Computed values

## pristine Si(001)(2×1), band of the Si-H stretch of SiH2 bonded to C and Si (2 modes per cell) at the reacting site after the step SiH3CH3(g) → SiH2CH3* + H* (at the two atoms of one dimer (bare Si and bare Si)), 2.4 nm² supercell
r²SCAN+rVV10 results
remark: the product may have lower forms
harmonic wavenumber (intensity-weighted mean): 2175 cm-1
anharmonic wavenumber (Morse estimate): 2096 cm-1
harmonic wavenumber with D in place of H: 1563 cm-1